{"formula": "Na₂SrZn₂O₄", "sg": "C2/m", "xc": "DFT-HSE06", "calculated VBM–CBM gap [eV]": 3.30}